First-principles data

1. Si(100)-(2×1), with one OH and one H on each dimer, and every OH on the same side of the row, surface Si atom (bonded to O and 2 Si, and to O of the adsorbate; 1.4 Å below the adsorbate-free surface's top heavy atom) beside reacted Co(CO)3(NO) (turned into C3HCoNO4 (with H from the slab, on Si)), coverage 0.85 per nm²: r2SCAN on r2SCAN+rVV10 geometries (remark: the surface is metastable, as it has a lower form; other products may be lower) atoms-in-molecules (AIM) charge on Si in the ground state 1.51 e, Bader atomic charge q(Si) in the core-hole final state, hole charge counted 0.84 e
2. amorphous SiO2 with 4.1 OH per nm², Si atom (in a molecule with no bond to the surface; bonded to 2 C and 2 Cl) of intact adsorbed SiMe2Cl2, coverage 0.69 per nm²: r2SCAN on r2SCAN+rVV10 geometries (remark: one small patch, and a learned potential made the glass; the surface is metastable, as it has a lower form) atoms-in-molecules (AIM) charge on Si in the ground state 2.80 e, Bader atomic charge q(Si) in the core-hole final state, hole charge counted 1.96 e, core-hole-induced increase in the adsorbate's Bader electron count (overestimates CT) 0.06
3. 4H-CSi, substitutional Mg impurity at the Si site complexed with a substitutional vanadium impurity at the Si site, 4H, q = -1, Si site with 4 C at 1.88–1.89 Å and Si site with 4 C at 1.89–1.90 Å: DFT (r2SCAN) Si Bader charge averaged over 2 atoms located 3.5 Å from the center of the defect 2.75 e, Si Bader charge averaged over 5 atoms located 4.1 Å from the center of the defect 2.74 e, Bader charge on a single Si atom at 4.4 Å from the defect centre 2.73 e
4. bare (0001)-oriented β-Si3N4 surface, Si atom (in F3Si; bonded to 3 F, and to N of the surface) of reacted SiF4 (split into F3Si (on N and Si) and F (on Si)), 0.67 nm⁻² coverage: r2SCAN on r2SCAN+rVV10 geometries (remark: the surface is metastable, as it has a lower form; other products may be lower) atoms-in-molecules (AIM) charge on Si in the ground state 3.21 e, Bader atomic charge q(Si) in the core-hole final state, hole charge counted 3.40 e, core-hole-induced increase in the adsorbate's Bader electron count (overestimates CT) 0.47
5. Si0.5Ge0.5(100) with Si–OH and Ge–H on every dimer, alternating sides along the dimer row, surface Si atom (bonded to 2 Si and Ge, and to O of the adsorbate; 2.8 Å below the adsorbate-free surface's top heavy atom) beside adsorbed atomic O, 0.82 nm⁻² coverage: r2SCAN on r2SCAN+rVV10 geometries (remark: one random arrangement of the alloy; a bond of the surface opens) atoms-in-molecules (AIM) charge on Si in the ground state 1.00 e, Bader atomic charge q(Si) in the core-hole final state, hole charge counted -0.05 e
6. cubic Y2O3 [Ia-3], F on O's site next to Si on Y's site, charge +2, on the Y site with 6 O at 2.25 to 2.33 Å, atom: Si with 4 O at 1.68 to 1.69 Å, part of the defect: DFT (r2SCAN) QTAIM atomic charge of Si in the ground state 3.16 e
7. clean NiSi(010) (Pnma setting, b the shortest axis), surface Si atom (bonded to 4 Ni and Si, and to Cl of the adsorbate; level with the adsorbate-free surface's top heavy atom) beside intact adsorbed GaCl3, 0.89 nm⁻² coverage: r2SCAN on r2SCAN+rVV10 geometries (remark: the thin slab distorts; the surface is metastable, as it has a lower form; partly dissociated, with a bond stretched by over 18%; at best metastable, as a reacted form is lower) atoms-in-molecules (AIM) charge on Si in the ground state 0.72 e, Bader atomic charge q(Si) in the core-hole final state, hole charge counted -0.05 e